Computed values

| Crystal | Space group | Method | Remark | Result |
|---|---|---|---|---|
| CdZn3S4 | P3m1 | Stillinger-Weber (force field) | - | shear modulus (Hill average) 31.47 GPa; Young's modulus (Hill average) 83.59 GPa; elastic constant C11 128.5 GPa; elastic constant C12 57.08 GPa; elastic constant C13 57.12 GPa; elastic constant C33 129.1 GPa |
| tetragonal SrPbZrOsO<sub>6</sub> | I-4 | DFT (PBEsol) | - | volume 13.1 Å³/atom |
| orthorhombic Mo<sub>3</sub>SnS<sub>8</sub> | Pmm2 | DFT (PBEsol) | doubtful: it includes the strain energy of another functional's geometry | formation energy -0.63 eV/atom |
| bct tin | I4/mmm | WC | - | density of states within about 0.2 eV of the Fermi level 0.516 states/eV per atom; mean Fermi velocity 15.42 10⁵ m/s |